DFT results

LuCuOS in Cmme, #67 / r2SCAN+D3(BJ) / average electron effective mass 0.60 mₑ
Pd4AuSn in C2/m, #12 / SevenNet-0 (machine-learned potential) / V/N 17 Å³ per atom
CdMnTe2 in Pmm2, #25 / HISS (remark: not the ground state) / average electron effective mass 0.12 mₑ
RbBe2F5 in C2, #5 / r²SCAN / wavenumber of the lowest-lying optical phonon at the Brillouin zone centre (negative if imaginary) 56.74 cm⁻¹ / average electronic part of the relative permittivity 1.840 / zero-frequency electronic refractive index (directional average) 1.357 [measured: RbBe2F5 (phase not stated): refractive index = 1.332 (mean index)]
Ta2NbC2 in C2/c, #15 / PET-OMat-S (machine-learned potential) / compression modulus 231 GPa
SrPtMg2Si in I4mm, #107 / PBEsol / wavenumber of the lowest-lying optical phonon at the Brillouin zone centre (negative if imaginary) 91.43 cm⁻¹ / phonon-limited basal-plane resistivity at room temperature 25.60 μΩ cm / phonon contribution to the c-axis resistivity at room temperature 7.433 μΩ cm / electron-phonon coupling strength λ 0.270 / conduction-electron mean free path at room temperature 12.83 nm
TiRu5Al4 in P4/mmm, #123 / revTPSS / near-Fermi-level density of states (DOS, window half-width ≈ 0.2 eV) 0.751 states/eV per atom
WCl3 in R-3c, #167 / LDA (remark: doubtful: a missing or small moment may come from starting with too little spin, or none) / wavenumber of the lowest-lying optical phonon at the Brillouin zone centre (negative if imaginary) 109.4 cm⁻¹
KClF6 in R-3, #148 / SevenNet-l3i5 (machine-learned potential) (remark: doubtful) / wavenumber of the lowest-lying optical phonon at the Brillouin zone centre (negative if imaginary) 18.45 cm⁻¹
Sc3In3Al2N8 in P2/m, -3% uniaxial strain along [010] / PBEsol (remark: without LO-TO splitting) / highest phonon wavenumber at q = 0 (without LO–TO splitting) 676 cm⁻¹
LaAu2AgGa2 in P-3m1, #164 / r²SCAN / near-Fermi-level density of states (DOS, window half-width ≈ 0.2 eV) 0.478 states/eV per atom / isotropically averaged Drude plasma energy 5.098 eV / in-plane Drude plasma frequency 5.942 eV / unscreened plasma frequency along c 2.714 eV / direction-averaged resistivity scaling figure of merit (ρ0λ) 13.18 10⁻¹⁶ Ω m² / in-plane ρ0 × λ (⊥ c) 10.04 10⁻¹⁶ Ω m²
ZrVN in P3m1, #156 / HSE06 / calculated band gap 0.0 eV
BaCaH2N2 in I41md / PBEsol+D3 / average electron effective mass 0.30 mₑ
MgHfIrAl in F-43m, #216 / OFR2 / formation energy per atom -0.7 eV per atom
ordered InP0.8Sb0.2 in Imm2, #44, biaxially strained by -3.6% in the (100) plane, cell otherwise fixed / r²SCAN / mean distance to the closest neighbouring atom 2.516 Å / minimum first-shell distance around In 2.492 Å / maximum distance from In to its first-shell neighbors 2.728 Å
KAg2AsCl6 in R-3, #148 / PET-MAD-S 1.6 (machine-learned potential) (remark: without LO-TO splitting) / highest phonon wavenumber at q = 0 (without LO–TO splitting) 253 cm⁻¹
WO3 in P21/c, #14, shear strain of +2.4% between the [001] and [010] directions / PET-OMat-S (machine-learned potential) (remark: doubtful) / ΔE vs. the undeformed cell 2.082 meV atom⁻¹ / shear stress component 1.655 GPa
Cu2MgSiO4 in C2/m, #12 / LDA (VWN) / calculated minimum direct band gap 1.698 eV
CuHg2AlS4 in I-4, #82 / rev-vdW-DF2 / formation energy per atom -0.6 eV per atom
InGaSb2P4 in Amm2 / r²SCAN / near-Fermi-level density of states (DOS, window half-width ≈ 0.4 eV) 0.252 states/eV per atom / frequency of the highest optical mode at Γ in the computed cell 288.5 cm⁻¹
ordered Mg0.5Hg0.5O in R-3m, #166 / PBEsol+D3(BJ) (remark: without LO-TO splitting) / highest phonon wavenumber at q = 0 (without LO–TO splitting) 682 cm⁻¹
SrAgSi3 in I4mm, #107, +1.2% (110) biaxial strain / r2SCAN-L / V/N 20 Å³ per atom
Cs2Cu2Cl2IBr in Amm2, #38, +1.5% uniaxial strain parallel to [001] / r²SCAN / wavenumber of the lowest-lying optical phonon at the Brillouin zone centre (negative if imaginary) 36.59 cm⁻¹
SrCaMo2O8 in I-4, #82 / PBEsol / V/N 14 Å³ per atom